Within DFT-PBEsol, Ga6AlInAs7Sb [Cm] (uniaxial [001] strain of -1.5%) is found to have a calculated band gap of 0.3 eV. La6UO12 [R-3] was studied in HISS, where its calculated band gap equals 4.6 eV.